Calculated properties

Formula  Space group  Theory  dNN(Ag–Al) [Å]  dNN(Ag–Zn) [Å]  Distance between nearest silver atoms [Å]
AlZn3Ag6  P2_1/m, no. 11  r²SCAN  2.69  2.71  2.80